First-principles data

## HfNbSi2C4 (P3m1)
DFT (PBEsol) results
calculated band-gap energy: 0.0 eV

## SrCu2CdSb2 (strontium copper cadmium antimonide) (P-3m1)
HSE06 hybrid DFT results
electronic DOS in a window of about ±0.2 eV centered on the Fermi energy: 0.072 states/eV per atom
single-crystal elastic constant C11: 121.7 GPa
single-crystal elastic constant C12: 50.90 GPa
single-crystal elastic constant C13: 28.47 GPa
single-crystal elastic constant C33: 75.69 GPa
single-crystal elastic constant C44: -3.72 GPa

## UAg2Ge2 (I4/mmm)
DFT (PBEsol) results
formation enthalpy: 0.0 eV per atom

## Mg4Pt2Ag (R-3m), -2.4% biaxial strain in the (0001) plane, other dimensions held
r2SCAN meta-GGA results
electronic DOS in a window of about ±0.2 eV centered on the Fermi energy: 0.340 states/eV per atom
half-trace of the in-plane stress tensor (compression negative): -5.881 GPa

## Mn2B (Fddd), +3% biaxial strain in the (100) plane
MN15-L results
electronic DOS in a window of about ±0.4 eV centered on the Fermi energy: 0.989 states/eV per atom

## CaHfN2 (P4/nmm)
HSE06 hybrid DFT results
volumetric mass density: 6.557 g/cm3
average nearest-neighbor distance: 2.109 Å
lattice parameter a: 3.916 Å
c-axis length: 8.143 Å
average of the 5 shortest interatomic distances from the Ca site: 2.686 Å

## ErAlH6 (erbium aluminum hydride) (R-3m)
HSEsol results
magnetization M: 0.4 μB per atom

## Sc4As3 (scandium arsenide) (R-3m), under an applied pressure of 4 GPa
PET-OMat-S (machine-learned potential) results
volume per atom: 20 A^3/atom

## PbSnSeTe (P63mc)
DFT-LDA results
calculated band-gap energy: 0.4 eV

## ScAg3As2O8 (C2/m), +2.4% (100) biaxial strain
DFT (PBEsol) results
calculated smallest direct gap: 1.002 eV

## MnS6F2 (C2/m), AFM, alternating (110) planes
rev-vdW-DF2 results
largest local magnetic moment (spin contribution): 4.457 μ_B
energy relative to the FM-initialized state: -1.54 meV per Mn atom

## C3I3N3 (R-3c), under an applied pressure of 3 GPa
r2SCAN+rVV10 results
electron band mass: 0.91 m_0

## HgTa2O6 (mercury tantalum oxide) (P42/mnm), +3% (001) biaxial strain
mBJ results
calculated band-gap energy: 3.7 eV

## Bi3AlO (bismuth aluminum oxide) (Pm-3m)
DFT (PBEsol) results
bulk modulus B0: 72 GPa

## Ag2TiS2Te (Cmc21)
DFT (PBEsol) results
electron band mass: 1.21 m_0

## Ti2FeIr2PdZnGa (I212121)
vdW-DF2 results
magnetization M: 0.0 μB per atom

## MnFeCo2Si2 (manganese iron cobalt silicide) (Pmc21)
PBEsol+DMFT results
long-time d-shell moment in the paramagnet (maximum over sites): 2.705 μ_B
highest instantaneous on-site magnetic moment of the d electrons: 3.051 μ_B

## Cd3MgS2Te2 (Pmm2), +1.6% biaxial strain in the (100) plane, other dimensions held
DFT (PBEsol) results
mh* (harmonic average over directions): 0.255 m_0
strain energy: 4.350 meV atom⁻¹
half-trace of the in-plane stress tensor (compression negative): 1.647 GPa

## intermetallic TaNb2Ni2Al7 (Cm), -3% axial strain in the [010] direction
r2SCAN meta-GGA results
distance from Al to its farthest first-shell neighbor: 3.024 Å
average strain perpendicular to the loading direction: 0.655 %

## intermetallic Ir8Co (I4/mmm)
PET-OMat-S (machine-learned potential) results
single-crystal elastic constant C44: 236.2 GPa
Poisson's ratio (Hill): 0.235
polycrystalline P-wave velocity: 5.271 km s⁻¹
isotropic aggregate VS: 3.102 km s⁻¹
Debye temperature (elastic): 423.4 K

## ScGeBiTe4, free-standing 2D crystal, in-plane εxx = εyy = +1%
GLLB-SC results
calculated band-gap energy: 1.5 eV

## Sb4N6Se (Pnnm)
r2SCAN+D4 results
electron band mass: 0.31 m_0

## Ga5N3Sb2 (R3m)
DFT-LDA results
electronic DOS in a window of about ±0.2 eV centered on the Fermi energy: 0.238 states/eV per atom

## Ti4CoCu8Al3 (P4/mmm), at 16 GPa
r2SCAN meta-GGA results
dilatation ΔV/V: -8.847 %